Computed values

Task: estimate the GGA-PBE result for Al5PAs2Sb2 in Cm.
Answer: ρ 3.653 g/cc, avg. NN distance r_NN 2.494 Å, cell length a 21.61 Å, lattice constant b 4.160 Å, c-axis length 5.877 Å and β (conventional cell) 105.8 °

Q: What does PBE+D3(BJ) give for Cd2I3Cl in R-3m (+0.8% biaxial strain in the (0001) plane)?
A: The electron effective mass is 0.46 m₀.

Task: estimate the PET-OMat-S (machine-learned potential) result for CdZnTe2 in P3m1 (-1.6% biaxial strain in the (0001) plane).
Answer: strain energy 4.241 meV per atom and mean biaxial stress (tension positive) -1.307 GPa

Q: What does PBE+U give for Sr2MnSi2O8 in P4bm?
A: The cell length a is 8.412 Å and the c-axis length is 5.082 Å.

Task: estimate the HSE03 result for a nanosheet of TiZr2S6 (+2.4% uniaxial strain in its plane, at right angles to a shortest lattice vector, other dimensions held).
Answer: theoretical min. direct gap 1.332 eV

Task: estimate the GGA-PBE result for Mg3YFeZn in Cmmm.
Answer: magnetic moment 0.26 Bohr magnetons per atom

Task: estimate the rVV10 result for Hg8WSSe6 in P3m1.
Answer: atomic volume 31.3 A^3/atom

Task: estimate the GGA-PBEsol result for 27R-SiC in R3m (+0.5% biaxial strain in the (0001) plane).
Answer: cell length a 3.095 Å, c-axis length 67.97 Å, ρ 3.188 g/cc, avg. NN distance r_NN 1.892 Å, minimum distance from Si to its nearest neighbors 1.891 Å and first-shell Si bond distance (max.) 1.897 Å
As measured, unstrained SiC (27R, R3m) has a = 3.08, c = 68 Å and a density of 3.21 g/cm³.

Q: What does LDA give for a sheet of InSbSTe2?
A: The avg. NN distance r_NN is 2.802 Å, the thickness d from the bottommost to the topmost atom is 6.693 Å, the cell length a is 4.094 Å and the average distance from the In site to its 6 nearest neighbors is 2.933 Å.

Q: What does GGA-PBEsol give for AuCu in P63/mmc?
A: The enthalpy of formation is 0.26 eV per atom.
Measurements on AuCu (phase not stated) find a formation enthalpy of -4.46 kcal/mol (298.15 K).

Task: estimate the GGA-PBEsol result for a nanosheet of Fe2SbPSe6 (+1.5% biaxial strain in its plane).
Answer: magnetic moment 0.18 Bohr magnetons per atom

Task: estimate the PET-MAD-S 1.6 (machine-learned potential) result for Ti3VC2N2 in Cm (-2.4% biaxial strain in the (001) plane).
Answer: atomic volume 9.3 A^3/atom